{"formula": "alpha-cristobalite SiO2 (101) surface carrying 4.9 × 10¹⁴ single silanols/cm²", "case": "band of the Si-O stretch of O bonded to Ru and Si (mixed with the bend of CH bonded to two C and Ru; C-C stretch of CH bonded to two C and Ru; 2 modes per cell) at the reacting site before the step O-Ru(C5H5)* + H2O → O-Ru(OH)* + CpH (earlier: RuCp2 binds at O-H and loses Cp as CpH), lateral cell size 1.6 nm²", "xc": "r2SCAN+rVV10", "remark": "not checked against measurements", "absolute IR intensity A per cell (E-field perpendicular to the surface) [km/mol]": 230}
{"formula": "(0001) face of beta-Si3N4 carrying 6.0 NH2 sites and 6.0 NH sites per nm²", "case": "band of the twist of NH2 bonded to Hf and Si (mixed with the rock of NH2 bonded to Hf and Si; Si-N stretch of NH2 bonded to Si; the 2nd highest in wavenumber of 3 such; one mode per cell) at the reacting site after the step N-H* + HfBr4 → N-HfBr3* + HBr, lateral cell size 1.5 nm²", "xc": "PBEsol", "remark": "not checked against measurements; the product may have lower forms", "absolute IR intensity A per cell (E-field perpendicular to the surface) [km/mol]": 18}
{"formula": "surface-hydroxylated α-Al2O3(0001) with bridge-bonded OH at an areal density of 15.3 nm⁻²", "case": "band of the skeletal bend at CH bonded to two C (mixed with the skeletal bend at C bonded to two C and Si; the 4th highest in wavenumber of 4 such; one mode per cell) at the reacting site after the step O-H* + SiPh(OMe)3 → O-SiPh(OMe)2* + MeOH, lateral cell size 1.4 nm²", "xc": "rev-vdW-DF2", "remark": "not checked against measurements; the product may have lower forms", "absolute IR intensity A per cell (E-field perpendicular to the surface) [km/mol]": 0.1}
{"formula": "pristine Ge(100) in the p(2×2) asymmetric-dimer structure", "case": "band of the rock of CH2 bonded to C and N (mixed with the rock of CH3 bonded to C; N-C stretch of CH3 bonded to N; the higher in wavenumber of 2 such; one mode per cell) at the reacting site after the step Hf(NEtMe)4 → Hf(NEtMe)3* + NEtMe*, lateral cell size 1.3 nm²", "xc": "r2SCAN+rVV10", "remark": "not checked against measurements; the product may have lower forms", "absolute IR intensity A per cell (E-field perpendicular to the surface) [km/mol]": 0.5}
{"formula": "hydroxylated monoclinic ZrO2(-111) (bridging OH density 4.5 nm⁻²)", "case": "band of the Hf-O stretch of O bonded to Hf and three Zr (mixed with the Zr-O stretch of O bonded to Hf and three Zr; Zr-O stretch of O bonded to Hf and Zr; one mode per cell) at the reacting site before the step O-HfCl3* + H2O → O-HfCl2(OH)* + HCl (earlier: HfCl4 binds at O-H and loses Cl as HCl), lateral cell size 1.3 nm²", "xc": "PBEsol", "remark": "not checked against measurements; less sure, as it couples to atoms that were held", "absolute IR intensity A per cell (E-field perpendicular to the surface) [km/mol]": 50}
{"formula": "bare bixbyite In2O3(111)", "case": "band of the In-O stretch of O bonded to Hf and three In (mixed with the In-O stretch of O bonded to Hf and two In; symmetric Hf-Cl stretch of Cl bonded to Hf; one mode per cell) at the reacting site after the step HfCl4 → HfCl3* + Cl*, 1.8 nm² cell", "xc": "rev-vdW-DF2", "remark": "not checked against measurements; the product may have lower forms; less sure, as it couples to atoms that were held", "absolute IR intensity A per cell (E-field perpendicular to the surface) [km/mol]": 14}
{"formula": "(OH + H)/Si(100)-(2×1) with one pair on every dimer and all pairs oriented alike along the row", "case": "band of the rock of CH3 bonded to C (mixed with the C-C stretch of CH3 bonded to C; N-C stretch of CH2 bonded to C and N; the 2nd highest in wavenumber of 3 such; one mode per cell) at the reacting site after the step O-H* + Hf(NEtMe)4 → O-Hf(NEtMe)3* + HNEtMe, lateral cell size 1.2 nm²", "xc": "rev-vdW-DF2", "remark": "not checked against measurements; the product may have lower forms", "absolute IR intensity A per cell (E-field perpendicular to the surface) [km/mol]": 25}
{"formula": "bare Al(111)", "case": "band of the Al-F stretch of F bonded to two Al (one mode per cell) at the reacting site after the step MoF6 → MoF5* + F*, 1.1 nm² cell", "xc": "rev-vdW-DF2", "remark": "not checked against measurements; the product may have lower forms", "absolute IR intensity A per cell (E-field perpendicular to the surface) [km/mol]": 1.6}
{"formula": "adsorbate-free Mo(110)", "case": "band of the up-and-down vibration of H bonded to three Mo (mixed with the in-plane vibration of H bonded to three Mo; one mode per cell) at the reacting site before the step C5H5* + H* → CpH (earlier: CpH dissociates at a bond to H), lateral cell size 1.1 nm²", "xc": "PBEsol", "remark": "not checked against measurements", "absolute IR intensity A per cell (E-field perpendicular to the surface) [km/mol]": 0.8}
{"formula": "amorphous InGaZnO4 with 6.9 OH/nm²", "case": "band of the O-H stretch of weakly hydrogen-bonded OH bonded to two Zn (one mode per cell) at the reacting site after the step O-H* + SiH3(NiPr2) → O-SiH3* + HNiPr2, lateral cell size 1.2 nm²", "xc": "rev-vdW-DF2", "remark": "not checked against measurements; one small patch, and a learned potential made the glass; the product may have lower forms", "absolute IR intensity A per cell (E-field perpendicular to the surface) [km/mol]": 16}
{"formula": "adsorbate-free Rh(111)", "case": "band of the C-H stretch of CH3 bonded to two Rh (the lower in wavenumber of 2 such; one mode per cell) at the reacting site after the step AlMe3 → AlMe2* + Me*, lateral cell size 1.0 nm²", "xc": "PBEsol", "remark": "not checked against measurements; the product may have lower forms", "absolute IR intensity A per cell (E-field perpendicular to the surface) [km/mol]": 0.3}
{"formula": "adsorbate-free Ru(0001)", "case": "band of the antisymmetric C-H stretch of CH2 bonded to O and Ru (one mode per cell) at the reacting site after the step OMe* → H2C=O* + H* (earlier: OMe is adsorbed alone), lateral cell size 1.0 nm²", "xc": "PBEsol", "remark": "not checked against measurements; the product may have lower forms", "absolute IR intensity A per cell (E-field perpendicular to the surface) [km/mol]": 0.0}
{"formula": "GaN(0001) with three OH and one H2O per four surface Ga atoms (one adsorbate on each)", "case": "band of the O-H stretch of weakly hydrogen-bonded OH bonded to Ga (the lower in wavenumber of 2 such; 5 modes per cell), lateral cell size 1.0 nm²", "xc": "PBEsol", "remark": "not checked against measurements; the slab has an unscreened polarization field; another conformer than in r2SCAN+rVV10", "absolute IR intensity A per cell (E-field perpendicular to the surface) [km/mol]": 26}
{"formula": "hydroxylated monoclinic HfO2(-111), with 2.3 terminal OH and 2.3 bridging OH per nm²", "case": "band of the O-H stretch of hydrogen-bonded OH bonded to three Hf (one mode per cell) at the reacting site after the step O-H* + O-MoO2Cl* → (O)2MoO2* + HCl (earlier: MoO2Cl2 binds at O-H and loses Cl as HCl), 1.3 nm² cell", "xc": "PBEsol", "remark": "not checked against measurements; other bonds also changed, which the equation doesn't show; the product may have lower forms", "absolute IR intensity A per cell (E-field perpendicular to the surface) [km/mol]": 52}
{"formula": "GaAs(110), with one OH on each top Ga and one H on each top As", "case": "band of the Ga-O stretch of OH bonded to Ga (6 modes per cell), 1.4 nm² cell", "xc": "r2SCAN+rVV10", "remark": "not checked against measurements", "absolute IR intensity A per cell (E-field perpendicular to the surface) [km/mol]": 100}
{"formula": "AlN(10-10) with 1 ML NH2 atop surface Al and 1 ML H atop surface N (one per site)", "case": "band of the Al-N stretch of NH2 bonded to Al and Hf (mixed with the antisymmetric Al-N stretch of NH bonded to three Al; one mode per cell) at the reacting site after the step N-H* + HfCl4 → N-HfCl3* + HCl, lateral cell size 0.9 nm²", "xc": "PBEsol", "remark": "not checked against measurements; the product may have lower forms", "absolute IR intensity A per cell (E-field perpendicular to the surface) [km/mol]": 23}
{"formula": "clean MgO(100)", "case": "band of the rock of CH3 bonded to Si (mixed with the antisymmetric Si-C stretch of CH3 bonded to Si; the 2nd highest in wavenumber of 3 such; one mode per cell) at the reacting site after the step SiMe3(NMe2) → SiMe3* + NMe2*, lateral cell size 1.4 nm²", "xc": "rev-vdW-DF2", "remark": "not checked against measurements; the product may have lower forms", "absolute IR intensity A per cell (E-field perpendicular to the surface) [km/mol]": 0.0}
{"formula": "adsorbate-free Ir(111)", "case": "band of the symmetric N-C stretch of CH3 bonded to N (one mode per cell) at the reacting site before the step NMe2* + H* → HNMe2 (earlier: HNMe2 dissociates at a bond to H), lateral cell size 1.0 nm²", "xc": "rev-vdW-DF2", "remark": "not checked against measurements", "absolute IR intensity A per cell (E-field perpendicular to the surface) [km/mol]": 5.4}